DFT results

compound  symmetry  case  experimental value  method  remark  result
Hf₂ZrTiO₈  P-42m  -  -  GGA-PBE  -  highest zone-centre vibration of the computed cell 717.0 cm⁻¹
MoCoSi  F-43m  -  -  GGA-PBEsol  -  largest spin moment on one atom 0.296 μB
SnBiSbTe4  R3m  sheet, 1 layer  -  HSE  doubtful  ionization energy 5.13 eV
Y₄SbAsS₃  P-6m2  -  -  optB88-vdW  doubtful: differences from other cells or methods may come from unequal k-meshes, smearings or other settings  bulk modulus 65 GPa
Zn3Si2GeN6  C2/m  -  -  DFT-LDA  doubtful: it includes the strain energy of another functional's geometry  energy of mixing from ZnSiN2 and ZnGeN2 in the R-3m structure 10.50 meV/atom
ordered Hf₀.₅Ti₀.₅O₂  P2/c  (001)-oriented surface, thickness t = 7.7 Å  Hf0.5Ti0.5O2 (orthorhombic, Pbcn): optical gap 3.42 eV (film, annealed, indirect allowed transition, XPS Hf:Ti 0.38:0.62, optical absorption)  HSE  -  calculated band gap 3.85 eV
4H-Au  -  (0001)-oriented surface, thickness t = 7.2 Å  Au (Fm-3m): work function 5.3 eV (approximate)  RPBE  -  work function 5.01 eV
GeSi₂C₂Sn  P3m1  -  -  GGA-PBEsol  -  lattice constant a 3.481 Å; lattice constant c 8.814 Å
zinc-blende TiC  F-43m  (110) surface, 11.6 Å film  TiC (Fm-3m): mean surface energy 1.19 J/m² (polycrystal)  GGA-PBEsol  -  surface energy 2.06 J/m2
beta-Ge₃N₄  P6₃/m  (0001)-oriented surface, thickness t = 7.8 Å  -  HSE06@PBE  -  calculated smallest direct gap 1.768 eV
AgO4I  I-42m  (110) surface, 3.7 Å film  -  HSE06@PBE  -  calculated smallest direct gap 3.243 eV
ordered Sn₀.₅Ge₀.₅  P-3m1  -  -  GGA-PBEsol  -  density of states within about 0.4 eV of the Fermi level 0.239 states/eV per atom